| Compound | Space group | Theory | Heat of formation [eV per atom] |
|---|---|---|---|
| UIrSi | Pnma, No. 62 | DFT-r2SCAN | -0.83 |